First-principles data

C$_{4}$Sc$_{4}$Ti (I4/m, #87)
functional: DFT-HSE06
theoretical band gap E$_{g}$: 0.00 eV

Bi$_{2}$MgO$_{6}$ (P4$_{2}$/mnm, #136), +3% uniaxial strain parallel to [001]
functional: DFT-PBEsol
lowest q = 0 optical phonon frequency ν$_{opt}$ (minus sign if imaginary): 66.03 cm-1

AlNbO$_{4}$ (P2/c, #13)
functional: DFT-PBEsol
remark: without LO-TO splitting
maximum zone-center phonon frequency (no LO-TO splitting): 828 cm-1

K$_{2}$LiNaS$_{2}$ (P$\bar{4}$m2, #115)
functional: DFT-PBEsol
Voigt–Reuss–Hill shear modulus: 15.05 GPa
Young's modulus (Voigt–Reuss–Hill average): 38.36 GPa
elastic constant C$_{11}$: 50.82 GPa
elastic constant C$_{12}$: 13.26 GPa
elastic constant C$_{13}$: 20.85 GPa